First-principles data

* HfTiRh6In4 (space group Amm2), -2% biaxial strain in the (001) plane: r²SCAN density of states N(E) averaged over approximately EF ± 0.4 eV 0.488 states/eV per atom, E_strain 11.01 meV atom⁻¹, mean in-plane stress (negative in compression) -5.429 GPa
* Mo15Ru (space group Pm-3m, no. 221), on the lattice of Ta15Ru: r²SCAN density of states N(E) averaged over approximately EF ± 0.4 eV 0.859 states/eV per atom
* NaPdAu3C6N6 (space group P312, no. 149): r²SCAN (remark: doubtful: the average over energy may be far from the value at the Fermi level itself, and can even change the other way) density of states N(E) averaged over approximately EF ± 0.4 eV 0.328 states/eV per atom
* Ti6NbAl5 (space group P2/m, no. 10), at 12 GPa: WC density of states N(E) averaged over approximately EF ± 0.4 eV 0.769 states/eV per atom
* Ti3Ru4Ni2Al3 (space group P3m1, no. 156): WC density of states N(E) averaged over approximately EF ± 0.4 eV 0.524 states/eV per atom
* Y3Cu3AlIn2 (space group Amm2, no. 38), Amm2 order with 67% unlike pairs: BEEF-vdW density of states N(E) averaged over approximately EF ± 0.4 eV 0.549 states/eV per atom
* TaTe2 (space group P63/mmc): BEEF-vdW density of states N(E) averaged over approximately EF ± 0.4 eV 0.630 states/eV per atom
* RhCo3Ni2Ga6 (space group I4/mmm), +1.5% biaxial strain in the (110) plane: PBEsol density of states N(E) averaged over approximately EF ± 0.4 eV 0.583 states/eV per atom, spin polarisation near the Fermi level -4.86 %, largest atomic spin magnetic moment 0.460 Bohr magnetons, E_strain 2.830 meV atom⁻¹, mean in-plane stress (negative in compression) 2.317 GPa
* Cr5B3 (space group I4/mcm, no. 140), +2.25% shear strain between [001] and [100]: r2SCAN+rVV10 density of states N(E) averaged over approximately EF ± 0.4 eV 0.747 states/eV per atom
* CePd2Zn3 (space group P6/mmm, no. 191): PBEsol+SOC density of states N(E) averaged over approximately EF ± 0.4 eV 1.685 states/eV per atom, largest atomic spin magnetic moment 0.586 Bohr magnetons, magnitude of the largest atomic orbital magnetic moment 0.442 Bohr magnetons
* ZrRuFeSn (space group P-43m, no. 215): BLYP density of states N(E) averaged over approximately EF ± 0.4 eV 0.350 states/eV per atom
* Fe14CoNi (space group I4/mmm, no. 139), +2% biaxial strain in the (001) plane: rMS-RPBEl density of states N(E) averaged over approximately EF ± 0.4 eV 0.732 states/eV per atom, spin polarisation near the Fermi level -2.94 %, largest atomic spin magnetic moment 2.601 Bohr magnetons